formula & space group & system & theory & remark & change of the net moment by a vacancy [μB] \\
\hline
Ag1 Cd2 Ga1 Te4 & #82 & neutral Cd monovacancy (VCd) & r2SCAN+rVV10 & - & 0.00 \\
La1 N2 Zr1 & #166 & neutral N monovacancy (VN) & r2SCAN & - & 0.00 \\
β-MgMoO4 & C2/m & neutral Mo vacancy & r2SCAN & - & 0.00 \\
F6 Hg1 Mg2 & #136 & neutral F monovacancy (VF) & r2SCAN+rVV10 & - & 1 \\
Pt1 Sm1 Sn1 & #62 & neutral Sn monovacancy (VSn) & r2SCAN & 4f moments left out & 0.00 \\
Fe3 Ni2 & #123 & neutral Fe monovacancy (VFe) & r2SCAN & - & -2.08 \\
Cs2Ti5O11 & C2/m & neutral O vacancy & r2SCAN+U & - & 2 \\
ilmenite magnesium metastannate & - & neutral Sn monovacancy (VSn) & r2SCAN & - & 0.00 \\
Li2 N2 Ti1 & #164 & neutral N monovacancy (VN) & r2SCAN & - & 0.00 \\
Ag2 Ga1 In1 Se2 Te2 & #5 & neutral Ag monovacancy (VAg) & r2SCAN & - & 0.00 \\
Al2 Ba2 Mg15 & #166 & neutral Mg monovacancy (VMg) & r2SCAN+rVV10 & - & 0.00 \\
Ge4Te3Se & R3m & neutral Ge vacancy & r2SCAN+rVV10 & - & 0.00 \\
Sb1 Tb1 Te1 & #129 & neutral Te monovacancy (VTe) & r2SCAN+rVV10 & 4f moments left out & 0.00 \\
tetragonal SrTiO3 & I4/mcm & neutral O vacancy & r2SCAN & - & 0.00 \\
Ba1 Cd2 O8 V2 & #147 & neutral O monovacancy (v_O) & r2SCAN+U & - & 0.00 \\
Ba9 O24 Sc2 Si6 & #148 & neutral O monovacancy (VO) & r2SCAN & - & 0.00 \\